DFT results

Crystal	Space group	Functional	Lattice constant a [Å]	Lattice constant b [Å]	Lattice constant c [Å]	Cell angle β [degrees]
monoclinic V3BiPb3O12	Cc	LAK	10.915	15.435	9.443	125.27